{"formula": "bare RuAl (110) substrate", "case": "surface Ru atom (bonded to 6 Al and 4 Ru, and to S of the adsorbate; 0.1 Å above the adsorbate-free surface's top heavy atom; one of 2 alike) beside adsorbed atomic S, coverage 1.00 × 10¹⁴ cm⁻²", "xc": "r²SCAN+rVV10", "shortest Ru–Al bond [Å]": 2.54, "largest bond length d(Ru–Al) [Å]": 2.69, "length of the shortest ruthenium–ruthenium bond [Å]": 2.90, "maximum bond distance r_max(Ru–Ru) [Å]": 3.06, "Ru–S(ads) bond length [Å]": 2.26}